Computed values

PBEsol predicts that ScBa2AsS2O4 (space group I4/mmm) has an E_form of -1.98 eV atom⁻¹.

PBEsol gives Ag3VS3Se (space group R3m) an E_form of -0.37 eV atom⁻¹.

r2SCAN+rVV10 gives ZnZr2Mg2 (space group I4/mmm) (remark: doubtful: it includes the strain energy of another functional's geometry) an E_form of -0.11 eV atom⁻¹.

r²SCAN gives SnGe7Si4 (space group P3m1) an E_form of 0.08 eV atom⁻¹.

PBEsol gives W3Ti2C5 (space group Amm2) an E_form of -0.16 eV atom⁻¹.

r²SCAN gives Zr3HfO8 (space group I-42m) an E_form of -3.73 eV atom⁻¹.

r2SCAN+D3(BJ)-ATM predicts that Sr4Po3S (space group Pm-3m) has an E_form of -1.88 eV atom⁻¹.

SG4 predicts that CdCu2GeTe2Se2 (space group Fmm2) has an E_form of -0.18 eV atom⁻¹.

r2SCAN+SOC predicts that PdTiGe (space group P-62m) has an E_form of -0.71 eV atom⁻¹.

LDA gives Li3H3N2 (space group Pm) (remark: doubtful: it includes the strain energy of another functional's geometry) an E_form of -0.69 eV atom⁻¹.

PET-OMAD-S (machine-learned potential) predicts that TiWSi2 (space group P4mm) has an E_form of -0.41 eV atom⁻¹.

rev-vdW-DF2 gives GaInSc4N6 (space group C2/m) (remark: doubtful: it includes the strain energy of another functional's geometry) an E_form of -1.37 eV atom⁻¹.

PET-OMAD-S (machine-learned potential) predicts that In6Sb2SeS3 (space group Amm2) has an E_form of -0.33 eV atom⁻¹.

r²SCAN gives CuSi2P3 (space group Imm2) an E_form of -0.27 eV atom⁻¹.

HSE06 gives Cs2TlInTe2 (space group Pm) an E_form of -0.71 eV atom⁻¹.

r²SCAN predicts that Zn2Rh3Sb (space group P-3m1) has an E_form of -0.47 eV atom⁻¹.

r²SCAN predicts that Al2CTe (space group I-42d) has an E_form of -0.29 eV atom⁻¹.

r²SCAN predicts that CdZnAl2In2O8 (space group Cm) has an E_form of -2.11 eV atom⁻¹.

MACE-MPA-0 (machine-learned potential) gives La2PdSn3 (space group Cm) an E_form of -0.78 eV atom⁻¹.

HSE06 gives Al3NiRh2Ti2Hf (space group Amm2) an E_form of -0.86 eV atom⁻¹.

r2SCAN+D3(BJ) predicts that SnNbSc (space group P4/nmm) has an E_form of -0.52 eV atom⁻¹.

PBEsol predicts that Nb2ScYGe2 (space group P4mm) has an E_form of -0.68 eV atom⁻¹.

LAK predicts that Mg2NaCsSb2 (space group P-3m1) (remark: doubtful: it includes the strain energy of another functional's geometry) has an E_form of -0.55 eV atom⁻¹.

HSE06 predicts that VGeS4 (space group I41md) has an E_form of -0.39 eV atom⁻¹.